First-principles data

diffusion of Re along the fcc Ir Σ5 (310)[001] symmetric tilt GB was studied in PBEsol (remark: the same calculation in r2SCAN missed its lab check; not relaxed in its magnetic state), where its ΔE for moving the solute from its most stable bulk Ir site to the segregation site (negative = downhill) equals -0.25 eV.